Computed values

- Zn4GeSiO8 [I-4, no. 82]: PBEsol+D3 hole conductivity effective mass (directional harmonic mean) 3.266 m₀
- TiTaNb2N4 [P3m1, no. 156]: LDA D(E) averaged from about 0.2 eV below to about 0.2 eV above EF 0.257 states/eV per atom